formula & space group & system & method & result \\
\hline
BiInSmLa3As3 & No. 129 & - & DFT (r2SCAN) & crystallographic density Dx 6.83 g/cm^3; ΔE vs. competing phases 43 meV per atom; electronic density of states at the Fermi level N(EF) 0.19 per eV per atom \\
Nb4PS9 & P3m1 & - & r2SCAN+rVV10 & magnetization M 0.00 μB/atom \\
K5AgP2 & P63/mmc & - & hybrid DFT (HSE06) & computed Eg (direct) 1.20 eV; computed band gap including spin-orbit coupling 1.13 eV \\
Co3Fe3BaK & No. 38 & - & DFT (r2SCAN) & atomic volume 23.2 Å³ per atom \\
MgBi2O6 & No. 150 & - & DFT (r2SCAN) & ΔHf -1.35 eV per atom \\
Ir3Ru9Pr5CsSi10Sb2 & No. 25 & - & DFT (r2SCAN) & ΔHf -0.88 eV per atom \\
Mg2AsN3 & No. 9 & - & hybrid DFT (HSE06) & magnetization M 0.00 μB/atom \\
CuMg4Y & No. 65 & (230) surface plane & DFT (r2SCAN) & workfunction 3.68 eV \\